tetragonal AgIn2AsSe2(100) surface (space group I-4m2), 6.4 Å film / r2SCAN / work function 4.69 eV
orthorhombic PtAu(100) surface (space group Cmmm), 8.3 Å film / EV93 (remark: doubtful) / density of states within about 0.2 eV of the Fermi level 0.943 states/eV per atom
rhombohedral Ba2AuO2Br(11-20) surface (space group R-3m), 6.4 Å film / HSE06 / mean distance to the nearest neighbour 2.359 Å / distance between the film's outermost nuclei 4.616 Å / shortest distance between two atoms 1.994 Å
tetragonal TlCuF3 (space group I4/mcm), neutral v_{Tl} center, 30-atom cell / r²SCAN+SOC / density of states within about 0.4 eV of the Fermi level 0.273 states/eV per atom
Zn6S3Se2Te (space group P3m1) / r2SCAN / lattice constant a 3.960 Å / lattice constant c 19.46 Å
monoclinic ordered In0.375Ga0.25Al0.375P (space group Pm), neutral O_{i} center, 32-atom cell / BEEF-vdW / calculated widest gap near the Fermi level 1.290 eV / calculated gap between filled and empty levels 1.290 eV
orthorhombic Pd2Ge3 (space group Pnma) / r²SCAN+SOC (remark: doubtful: it includes the strain energy of another functional's geometry) / energy of formation -0.26 eV per atom
monoclinic Sr2InSn (space group P2_1/m) / HSE06 / calculated band gap 0.00 eV
monoclinic TaMn2S6 (space group C2/m) / v2-sregTM / density of states within about 0.2 eV of the Fermi level 0.394 states/eV per atom / spin polarisation near the Fermi level -80.35 % / largest spin moment on one atom 2.628 μB
trigonal ordered Cd0.125Hg0.5Zn0.375S (space group P3m1) / HSE06 / calculated widest gap near the Fermi level 1.046 eV / calculated gap between filled and empty levels 1.046 eV
tetragonal Zr2PtNi2(100) surface (space group P4/mbm), 6.9 Å film / r2SCAN / density of states within about 0.2 eV of the Fermi level 0.711 states/eV per atom
monoclinic Ca2HgBr6 (space group C2/m), isolated sheet, 2 layers / rVV10 / cleavage energy 0.24 J/m²
orthorhombic Co2IrCu3Al3 (space group Fmm2) / r2SCAN / mean distance from Ir to its 8 nearest neighbours 2.533 Å
trigonal MgPb2SSe2 (space group P3m1), neutral Pb_{S} center, 24-atom cell / RS-DDH (remark: doubtful) / net spin moment of the cell 0.500 μB / largest spin moment on one atom 0.082 μB
monoclinic ordered Ba0.5Sr0.5Ge2Sb2 (space group P2/m) / r2SCAN / elastic Debye temperature 211.8 K
Ta2AuAl (space group I4/mmm), (100) surface, 3.9 Å film / r2SCAN / mean distance to the nearest neighbour 2.672 Å / distance between the film's outermost nuclei 1.922 Å / shortest distance between two atoms 2.658 Å
Zr2N2Te (space group P-3m1), Nb substituting for Zr, 1 in 12 / BEEF-vdW (remark: doubtful: it includes the strain energy of another functional's geometry) / substitution energy 1.96 eV
tetragonal Sc6AlSn (space group P4/mmm), Pb_{Sn} center, 1 in 4 / r²SCAN+SOC (remark: doubtful: it includes the strain energy of another functional's geometry) / substitution energy 0.46 eV
monoclinic La2YScO6 (space group Pm), neutral v_{O} center (site 3 of 6), 30-atom cell / LDA / calculated widest gap near the Fermi level 2.608 eV / calculated gap between filled and empty levels 0.693 eV
orthorhombic ordered Rb0.5Cs0.5Au2As0.5P0.5 (space group F222) / HSE06 / median energy of the optical transitions 3.152 eV
cubic CoPtZn2(110) surface (space group Fm-3m), 6.2 Å film / r2SCAN (remark: doubtful) / spin polarisation near the Fermi level -26.88 %
tetragonal TaNi14Zn (space group P4/mmm) / r2SCAN / density of states within about 0.4 eV of the Fermi level 0.962 states/eV per atom / spin polarisation near the Fermi level -67.63 % / largest spin moment on one atom 0.989 μB
monoclinic CsKMgPb (space group P2_1/m), Rb_{Cs} center, 12.5% Rb / r²SCANh / calculated widest gap near the Fermi level 0.612 eV / calculated gap between filled and empty levels 0.612 eV
monoclinic Cu2CdGeS3Te (space group Cm) / PBEsol / shear modulus (Hill average) 26.32 GPa / Young's modulus (Hill average) 70.29 GPa / Poisson's ratio (Hill average) 0.336 / longitudinal speed of sound in a polycrystal 4.507 km/s / transverse speed of sound in a polycrystal 2.242 km/s
tetragonal Ag2CuSbTe4 (space group I-42m) / OFR2 / density of states within about 0.4 eV of the Fermi level 0.468 states/eV per atom
tetragonal Y5IrZn4(110) surface (space group P4/mmm), 9.9 Å film / r²SCAN+SOC (remark: doubtful: it includes the strain energy of another functional's geometry) / surface energy 1.18 J/m²
cubic Laves phase TiCo2, La_{Ti} center, 1 in 8 / r2SCAN / density of states within about 0.4 eV of the Fermi level 1.294 states/eV per atom
orthorhombic Ca2AuGa(010) surface (space group Amm2), 6.1 Å film / PBEsol / surface energy 0.79 J/m²
tetragonal AgCu2Ga2 (space group P4/mbm) / r²SCAN+SOC / density of states within about 0.4 eV of the Fermi level 0.192 states/eV per atom
monoclinic La2PtSi2 (space group C2/m), neutral v_{Si} center (9-fold site), 30-atom cell / r2SCAN / density of states within about 0.4 eV of the Fermi level 0.647 states/eV per atom
theta-TaN (space group P-6m2), Mo substituting for Ta, 1 in 18 / r2SCAN / substitution energy 1.65 eV
cubic VSb3Rh12 (space group Im-3m) / PBEsol / energy of formation -0.29 eV per atom